Computed values

Ag2MgGeTe4 (space group Pc) by r2SCAN's bands fitted to HSE06's (with spin-orbit coupling) -> bandgap of the input band structure (HSE06 with SOC) 1.04 eV